Calculated properties

[r²SCAN+rVV10] W (110), bare, tetraisopropoxohafnium adsorbed on a full inhibitor layer of bis(dimethylamino)dimethylsilane (bound by SiMe2(NMe2)2 → SiC4H12N* + C2H6N*; 1.3 per nm²), 1.48 nm² supercell: shortest H···H distance between the molecule and an inhibitor = 2.17 Å, z-position of the precursor Hf relative to the top heavy atom of the undisturbed layer = 2.9 Å, net Bader charge on the adsorbed molecule = -0.02 e